Computed values

HSE gives In$_2$IrLa in Cmcm a density of electronic states g(E) within roughly 0.2 eV on either side of the Fermi level of 0.414 states/eV per atom. GGA-PBEsol gives the (100) surface of GaCoMn in I4mm (4.4 Å thick film) an average nearest-neighbor distance of 2.420 Å, a height difference between the highest and lowest nuclei in the film of 3.049 Å and a separation of the closest pair of atoms of 2.299 Å. HSE gives Ti$_2$Se$_3$ in R-3 (remark: doubtful: it includes the strain energy of another functional's geometry) an enthalpy of formation of -1.31 eV/atom. GGA-PBEsol predicts that the (100) surface of ZnCuMg$_4$ in I422 (16.4 Å thick film) has a surface energy γ of 1.04 J/m^2. r2SCAN+rVV10 predicts that chromium replacing mercury (Cr$_{\mathrm{Hg}}$) in wurtz-stannite HgCu$_2$SiS$_4$ (substituted fraction x = 1/4) has a total spin magnetic moment of the cell of 4 μB and a max. atomic spin moment m$_s$ of 3.515 μB. GGA-PBEsol gives a neutral As-on-P antisite (site 2 of 3) in InGa6P3As4 in R3m (42-atom cell) (remark: doubtful: it relaxed to a cell whose proportions differ from the given one's by over 8%) a calculated largest spacing between adjacent energy levels near the Fermi level of 0.519 eV and a calculated occupied-unoccupied gap of 0.519 eV. r2SCAN+D3(BJ) predicts that antimony replacing tellurium (Sb$_{\mathrm{Te}}$) (6-fold site) in Te$_4$O$_9$ in R-3 (substituted fraction x = 1/8) has a max. atomic spin moment m$_s$ of 0.063 μB. r²SCAN predicts that a neutral C interstitial in AgCu7 in Cmmm (32-atom cell) has a density of electronic states g(E) within roughly 0.4 eV on either side of the Fermi level of 0.291 states/eV per atom. HSE predicts that the (100) surface of HgCd$_4$S$_4$Te in Imm2 (8.5 Å thick film) has an E$_{vac}$ − E$_{VBM}$ of 5.74 eV. SOGGA gives the (11-20) surface of CuZr$_4$C$_2$N in R-3m (8.2 Å thick film) a density of electronic states g(E) within roughly 0.2 eV on either side of the Fermi level of 0.469 states/eV per atom. HSE predicts that a neutral P-on-Ga antisite (site 3 of 5) in Ga5AlPSb5 in P1 (24-atom cell) has a calculated occupied-unoccupied gap of 0.159 eV. r²SCAN gives the (010) surface of Co$_2$NbScSb$_2$ in Pmn2$_1$ (8.4 Å thick film) an E$_{vac}$ − E$_{VBM}$ of 4.36 eV.